Within r2SCAN+U, RbPb2UBr8 (P2/m) is found to have an average electron effective mass of 0.80 m0.
Within r2SCAN shifted to the HSE06 gap, Co2 In1 Nb2 Sb1 (I-42d) is found to have an ordinary refractive index at 589 nm of 7.44 and an index of refraction along c at a wavelength of 589 nm of 7.48.
Cu1 Ni1 S2 (I-42d) was studied in hybrid DFT (HSE06), where its calculated E_g equals 0.6 eV.
FeIr3 (Pm-3m) was studied in DFT (r2SCAN), where its Re ε_r at 633 nm wavelength equals -23 and its ε_2 at 633 nm equals 46.
Within DFT (r2SCAN), Zr3NiIr2ZnAl2 (Amm2) is found to have a calculated E_g (with SOC) of 0.00 eV.
Cd1 O6 Te1 Ti1 (P-31c) was studied in DFT (r2SCAN), where its mean Bader charge on cadmium atoms equals 1.45 e, its mean Bader charge on titanium atoms equals 2.36 e, its mean Bader charge on tellurium atoms equals 3.44 e and its mean Bader charge on oxygen atoms equals -1.21 e.
Within r2SCAN shifted to the HSE06 gap, Ba2 Cu1 O6 Pu1 (I4/m) is found to have a direct optical absorption onset E_onset at 1 μm⁻¹ of 3.34 eV, a calculated onset energy in excess of the band gap E_g of 0.52 eV, a direct optical absorption onset E_onset at 10 μm⁻¹ of 3.64 eV, a coefficient of direct absorption for 589 nm light of 0.00 per μm and an ideal PCE at 0.5 μm absorber thickness (direct transitions only) of 1.9 %.
Within DFT (r2SCAN), In1 Mg8 Pt2 (C2/m) is found to have a calculated E_g of 0.0 eV.
Ag5 Ba2 La1 S6 (C2/m) was studied in DFT (r2SCAN), where its G equals 22.8 GPa, its elastic modulus equals 60.1 GPa, its Poisson's ratio equals 0.32, its ρ_calc equals 5.66 g/cm^3, its bulk modulus B equals 53.4 GPa and its universal elastic anisotropy index equals 0.57.
Ba1 Ca2 In4 La1 (R-3m) was studied in DFT (r2SCAN), where its magnitude of C_Q(Ca) equals 0.737 MHz, its highest ν_NQR(Ca) equals 0.158 MHz, its principal component of the electric field gradient at the lanthanum site equals -3.08 ×10²¹ V/m², its EFG asymmetry (La) equals 0.00, its magnitude of C_Q(La) equals 15.3 MHz and its highest ν_NQR(La) equals 3.28 MHz.
C9H7ClO2 (P2_1/c) was studied in r2SCAN+rVV10, where its energy above the convex hull equals 480 meV per atom, its cohesive energy equals 4.86 eV per atom and its ρ_calc equals 1.69 g/cm^3.
K2 Mg1 Np3 O12 (P-1) was studied in r2SCAN+U, where its magnetization M equals 0.1 μB/atom.
Within DFT (r2SCAN), Au2 Ca1 Ga2 (I4/mmm) is found to have a density of states at the Fermi energy of 0.42 per eV per atom.
Within DFT (r2SCAN), Sr2Pd6ZnAs (C2/m) is found to have an interband contribution to ε_2 at 3 eV of 12 and an interband contribution to ε_2 at 5 eV of 4.0.
Within DFT (r2SCAN), P1 Sc1 Se1 Zr1 (R3m) is found to have a formation energy of -1.6 eV per atom.
S4 Sb1 Ti1 (P2/m) was studied in r2SCAN+rVV10, where its density of states at the Fermi energy equals 0.39 per eV per atom.